{"formula": "NbCo5", "sg": "F-43m, no. 216", "case": "neutral missing Co atom (6-fold site), Nb-rich environment, 24 atoms per supercell", "xc": "HSE06", "remark": "doubtful: it includes the strain energy of another functional's geometry", "defect formation enthalpy ΔHf [eV]": 0.27}
{"formula": "CaAgZn4", "sg": "F-43m, no. 216", "case": "neutral missing Zn atom, 24-site supercell, all Δμ = 0 relative to the elemental phases", "xc": "r2SCAN-L", "remark": "doubtful: it includes the strain energy of another functional's geometry", "defect formation enthalpy ΔHf [eV]": 0.14}
{"formula": "V3Co13", "sg": "Amm2, no. 38", "case": "neutral missing Co atom (site 7 of 7), V-rich environment, 32 atoms per supercell", "xc": "PBEsol", "remark": "doubtful", "defect formation enthalpy ΔHf [eV]": 2.02}
{"formula": "ZrMoN2", "sg": "P-6m2, no. 187", "case": "neutral missing N atom (next to 2 Mo and 3 Zr), 32-site supercell, all Δμ = 0 relative to the elemental phases", "xc": "r2SCAN+SOC", "defect formation enthalpy ΔHf [eV]": 1.97}
{"formula": "TlPO3", "sg": "P21/c, no. 14", "case": "neutral missing O atom (site 3 of 3), 40-site supercell, all Δμ = 0 relative to the elemental phases", "xc": "PBEsol", "defect formation enthalpy ΔHf [eV]": 3.66}
{"formula": "In3Ga5As8", "sg": "Fmm2", "case": "neutral In vacancy (site 1 of 2), 32-atom cell, from the pure elements", "xc": "LDA", "remark": "doubtful: it includes the strain energy of another functional's geometry", "defect formation enthalpy ΔHf [eV]": 3.23}
{"formula": "Ga3Al2P2As3", "sg": "Cm, no. 8", "case": "neutral missing P atom (site 2 of 2), 30-site supercell, all Δμ = 0 relative to the elemental phases", "xc": "HSE06", "remark": "doubtful: it includes the strain energy of another functional's geometry", "defect formation enthalpy ΔHf [eV]": 4.00}
{"formula": "VNi6In", "sg": "P4/mmm, no. 123", "case": "neutral antisite In on the Ni sublattice (next to 8 Ni and 4 V), 32-site supercell, all Δμ = 0 relative to the elemental phases", "xc": "r2SCAN", "defect formation enthalpy ΔHf [eV]": 1.58}
{"formula": "MgVRuCo", "sg": "F-43m, no. 216", "case": "neutral antisite Mg on the Co sublattice, 32-site supercell, all Δμ = 0 relative to the elemental phases", "xc": "PBEsol", "defect formation enthalpy ΔHf [eV]": 1.53}
{"formula": "InGa2AlSb4", "sg": "Amm2, no. 38", "case": "neutral antisite Al on the Ga sublattice, 32-site supercell, all Δμ = 0 relative to the elemental phases", "xc": "HSE06", "remark": "doubtful: it includes the strain energy of another functional's geometry", "defect formation enthalpy ΔHf [eV]": -0.09}
{"formula": "SrMg2PtGe", "sg": "I4mm, no. 107", "case": "neutral missing Sr atom, 25-site supercell, all Δμ = 0 relative to the elemental phases", "xc": "HSE06", "remark": "doubtful: it includes the strain energy of another functional's geometry", "defect formation enthalpy ΔHf [eV]": 3.52}
{"formula": "GeSi15", "sg": "Pmm2, no. 25", "case": "neutral missing Si atom (site 8 of 11), Si-rich environment, 32 atoms per supercell", "xc": "LDA", "remark": "doubtful: it includes the strain energy of another functional's geometry", "defect formation enthalpy ΔHf [eV]": 3.51}
{"formula": "Hf3Nb3TiC7", "sg": "Cm, no. 8", "case": "neutral missing Hf atom (site 1 of 3), 42-site supercell, all Δμ = 0 relative to the elemental phases", "xc": "MACE-MPA-0 (machine-learned potential)", "defect formation enthalpy ΔHf [eV]": 6.89}
{"formula": "HfZrGe2O8", "sg": "Pm, no. 6", "case": "neutral antisite Ge on the Hf sublattice, 48-site supercell, all Δμ = 0 relative to the elemental phases", "xc": "PET-OMat-S (machine-learned potential)", "defect formation enthalpy ΔHf [eV]": 6.04}
{"formula": "Ba2NiCu", "sg": "R3m, no. 160", "case": "neutral missing Cu atom, 28-site supercell, all Δμ = 0 relative to the elemental phases", "xc": "PBEsol", "defect formation enthalpy ΔHf [eV]": 0.43}
{"formula": "Y2ZnAl", "sg": "Fm-3m, no. 225", "case": "neutral missing Al atom, 32-site supercell, all Δμ = 0 relative to the elemental phases", "xc": "r2SCAN", "defect formation enthalpy ΔHf [eV]": 1.87}
{"formula": "VCu5Al2", "sg": "Pmmm, no. 47", "case": "neutral antisite Cu on the vanadium sublattice, 32-site supercell, all Δμ = 0 relative to the elemental phases", "xc": "PET-OMat-S (machine-learned potential)", "defect formation enthalpy ΔHf [eV]": -0.35}
{"formula": "SnPt3Se8", "sg": "P-3m1, no. 164", "case": "neutral missing Se atom (site 1 of 4), 36-site supercell, all Δμ = 0 relative to the elemental phases", "xc": "r2SCAN+D3(BJ)", "defect formation enthalpy ΔHf [eV]": 2.09}
{"formula": "Ba2Mg6Ge3", "sg": "P31m", "case": "neutral Ba vacancy, 33-atom cell, from the pure elements", "xc": "r2SCAN+rVV10", "defect formation enthalpy ΔHf [eV]": 3.16}
{"formula": "Hf2GeSb", "sg": "P63/mmc, no. 194", "case": "neutral missing Ge atom, 32-site supercell, all Δμ = 0 relative to the elemental phases", "xc": "r2SCAN+SOC", "remark": "doubtful: it includes the strain energy of another functional's geometry", "defect formation enthalpy ΔHf [eV]": 3.68}
{"formula": "Y4Sb3S", "sg": "Cmmm, no. 65", "case": "neutral interstitial Y, 32-site supercell, all Δμ = 0 relative to the elemental phases", "xc": "HSE06", "remark": "doubtful: it includes the strain energy of another functional's geometry", "defect formation enthalpy ΔHf [eV]": 3.36}
{"formula": "SiO2", "sg": "P1", "case": "neutral O vacancy (site 7 of 8), 24-atom cell, Si-rich", "xc": "BLYP", "remark": "doubtful: it includes the strain energy of another functional's geometry", "defect formation enthalpy ΔHf [eV]": 0.89}
{"formula": "TiSn4Se10", "sg": "P-3m1, no. 164", "case": "neutral missing Sn atom (site 1 of 2), 45-site supercell, all Δμ = 0 relative to the elemental phases", "xc": "rVV10", "defect formation enthalpy ΔHf [eV]": 3.83}
{"formula": "KP2BiSe6", "sg": "P21, no. 4", "case": "neutral antisite Bi on the Se sublattice (site 5 of 6), 40-site supercell, all Δμ = 0 relative to the elemental phases", "xc": "HSE06", "defect formation enthalpy ΔHf [eV]": 1.61}
{"formula": "Co4NiCu3", "sg": "R-3m, no. 166", "case": "neutral missing Co atom (next to 6 Co and 6 Cu), 32-site supercell, all Δμ = 0 relative to the elemental phases", "xc": "r2SCAN", "defect formation enthalpy ΔHf [eV]": 1.31}
{"formula": "Co2PtCu5", "sg": "Cmmm, no. 65", "case": "neutral missing Cu atom (next to 4 Co, 6 Cu and 2 Pt), 32-site supercell, all Δμ = 0 relative to the elemental phases", "xc": "HSE06", "remark": "doubtful: it includes the strain energy of another functional's geometry", "defect formation enthalpy ΔHf [eV]": 1.04}
{"formula": "Ga8TeSe6S", "sg": "P3m1, no. 156", "case": "neutral missing Se atom (site 5 of 6), 48-site supercell, all Δμ = 0 relative to the elemental phases", "xc": "SCAN+rVV10", "remark": "doubtful: it includes the strain energy of another functional's geometry", "defect formation enthalpy ΔHf [eV]": 3.07}
{"formula": "Sc8C5", "sg": "C2/m, no. 12", "case": "neutral missing C atom (site 1 of 3), Sc-rich environment, 26 atoms per supercell", "xc": "r2SCAN+D3(BJ)-ATM", "defect formation enthalpy ΔHf [eV]": -0.57}
{"formula": "MgY3Sc3Se8", "sg": "R-3m", "case": "neutral Sc vacancy, 30-atom cell, from the pure elements", "xc": "PBEsol", "defect formation enthalpy ΔHf [eV]": 1.78}
{"formula": "Sc6Si2Te3Se", "sg": "P-1, no. 2", "case": "neutral antisite Te on the Sc sublattice (next to 1 Se, 2 Si and 3 Te), 36-site supercell, all Δμ = 0 relative to the elemental phases", "xc": "PBEsol", "defect formation enthalpy ΔHf [eV]": 2.81}
{"formula": "La4Sn2O", "sg": "P21/m, no. 11", "case": "neutral missing La atom (14-fold site), 28-site supercell, all Δμ = 0 relative to the elemental phases", "xc": "r2SCAN", "defect formation enthalpy ΔHf [eV]": 2.33}
{"formula": "W3MoS8", "sg": "P-6m2", "case": "neutral W-on-Mo antisite, 48-atom cell, from the pure elements", "xc": "rev-vdW-DF2", "defect formation enthalpy ΔHf [eV]": 0.19}